DFT results

We ran GGA-PBEsol on ordered Sc2Hf1.5Ti0.5Ir3 (space group Cm) and found that its volume is 18.3 Å³ per atom.
When Pb2CdSnSe4 (space group R3m) is calculated with r²SCAN, the volume is 27.2 Å³ per atom.
We ran MACE-MPA-0 (machine-learned potential) on BaRu2O6 (space group Pbam) and found that its formation energy is -1.53 eV per atom.
We ran rev-vdW-DF2 on Se_S^0 (site 2 of 4) in ordered ZnS0.5Se0.5 (space group Cm) (32-atom supercell, elemental reference states) (remark: doubtful: it includes the strain energy of another functional's geometry) and found that its formation energy is 0.59 eV.
When Co_i^0 in Na5Co2S4Br (space group I4mm) (36-atom supercell, elemental reference states) is calculated with MACE-MPA-0 (machine-learned potential), the formation energy is 1.48 eV.
When MgB (space group R-3m) is calculated with DFT-LDA, the density of states within about 0.2 eV of the Fermi level is 0.231 states/eV per atom and the mean Fermi velocity is 6.976 10⁵ m/s.
We ran vdW-DF3-opt2 on V_W^0 (next to 6 Se) in ordered TaWS0.5Se3.5 (space group P3m1) (48-atom supercell, elemental reference states) (remark: doubtful: it includes the strain energy of another functional's geometry) and found that its formation energy is 4.59 eV.
When a neutral Cd-on-Mg antisite (site 1 of 3) in Mg3Cd3S4Te2 (space group Pm) (48-atom cell) is calculated with HLE17, the theoretical widest gap near the Fermi level is 1.796 eV and the theoretical gap between filled and empty levels is 1.796 eV.
We ran SOGGA on a (001) film of ZrMnGe (about 14 Å thick (on the ordered crystal's own axes), with Hf for the outermost Zr) and found that its density of states within about 0.2 eV of the Fermi level is 0.964 states/eV per atom and its largest spin moment on one atom is 0.000 μB.
When Sr2CdO3 (space group Immm) is calculated with HSE, the mean electron effective mass is 0.34 electron masses.
We ran HSE on the (110) facet of Rb4Hg2O (space group C2/m) (8.2 Å thick film) and found that its theoretical band gap is 0.00 eV.
We ran DFT-LDA on the (010) facet of MgRuGa2 (space group P2_1/c) (3.7 Å thick film) (remark: doubtful: it includes the strain energy of another functional's geometry) and found that its surface energy is 1.62 J/m².
When the (100) surface of In4GaAs2Sb3 (space group Imm2) (8.9 Å film) is calculated with HSE, the electron affinity is 3.74 eV.
When the (100) surface of YCo2Si2 (space group I4/mmm) (7.7 Å film) is calculated with GGA-PBEsol, the work function is 4.30 eV.
We ran DFT-LDA on Se_i^0 in Sc6BSe5 (space group C2/m) (36-atom supercell, elemental reference states) (remark: doubtful: it includes the strain energy of another functional's geometry) and found that its formation energy is 1.18 eV.
We ran r²SCAN on LaYAgCu (space group P4mm) and found that its density of states within about 0.4 eV of the Fermi level is 0.827 states/eV per atom.